Calculated properties

Si dangling bond (backed by three Si) with added O near the interface of SiO2 on Si0.75Ge0.25(001) strained to Si, 0.8 Å into the Si0.75Ge0.25 from interface 2
functional: HSE06 hybrid DFT
remark: one site in one model; shallow levels aren't counted; a lower structure may be missing; the passivant also bonds to other atoms
stable charge across the gap of Si0.75Ge0.25: -1 e